We ran r²SCAN on Nb-substituted In₂O₃ (Ia-3, 1.56% of In atoms replaced, dopant density 4.8×10²⁰ cm⁻³) (periodic array of neutral dopants, site beside 6 O, at the undoped r2SCAN lattice, a competing form, moved to the site beside 6 O, site symmetry -3) (remark: not checked against measurements) and found that its energy relative to the favored configuration with site symmetry 2 is 0.33 eV, its mean NN distance dNN of Nb is 2.011 Å and its Nb off-center displacement is 0.00 Å.